## Al39AsP40 (#8)
DFT (r2SCAN) results
shear modulus: 49 GPa
Young's modulus (Y): 123 GPa

## scheelite-type CaMoO4
DFT (r2SCAN) results
shear modulus: 41 GPa
Young's modulus (Y): 105 GPa
experiment: shear modulus 39.84 GPa (293 K, Hill average from single-crystal elastic constants), Young's modulus 103 GPa

## NaNiSi2O6 (#15)
DFT (r2SCAN) results
shear modulus: 54 GPa
Young's modulus (Y): 141 GPa

## orthorhombic CoSe2 (#58)
r2SCAN+rVV10 results
shear modulus: 55 GPa
Young's modulus (Y): 140 GPa

## MgPtTe (F-43m)
r2SCAN+rVV10 results
shear modulus: 30 GPa
Young's modulus (Y): 82 GPa

## CoIr4 (I4/m)
DFT (r2SCAN) results
shear modulus: 200 GPa
Young's modulus (Y): 499 GPa

## AsP (#58)
r2SCAN+rVV10 results
shear modulus: 21 GPa
Young's modulus (Y): 51 GPa

## BiSc3Ge12Se18 (#148)
r2SCAN+rVV10 results
shear modulus: 29 GPa
Young's modulus (Y): 71 GPa